At the PBE+D3(BJ) level, PtSeTe (space group P3m1) (at 2 GPa) shows a lattice constant a of 3.905 Å, a lattice constant c of 4.820 Å, a density of 10.48 g/cm³ and a mean distance to the nearest neighbour of 2.600 Å.

According to GGA-PBEsol, Hf4WC5 (space group R-3m) (+0.8% uniaxial strain along [0001]) has a lattice constant a of 3.206 Å, a lattice constant c of 39.73 Å, a density of 13.49 g/cm³, a mean distance to the nearest neighbour of 2.261 Å, a shortest distance from C to its first shell of neighbours of 2.211 Å and a longest distance from C to its first shell of neighbours of 2.304 Å.